Calculated properties

Crystal, Space group, System, Functional, Remark, Net spin moment of the cell [μB], Largest spin moment on one atom [μB]
La2Ti2SiO9, C2/m, "neutral Ti-site vacancy (V_Ti) (site 1 of 2), 28-atom simulation cell", PBEsol, -, 4, 0.537
O3-NaRhO2, -, "Pt on the Rh site (Pt_Rh), +0.75% biaxial strain in the (0001) plane, 1/7 doping", r²SCAN+rVV10, -, 1, 0.554
CuCrS2, R3m, "Zn substituting for Cr, 1 in 7", mBJ, "doubtful: the moment doesn't fit the electron count, so bands are partly filled on this k-mesh", 17.15, 2.752
In3P2Sb, P3m1, "Si on the Sb site (Si_Sb), substitution level 1/4", LDA, "doubtful: the moment doesn't fit the electron count, so bands are partly filled on this k-mesh", 0.640, 0.134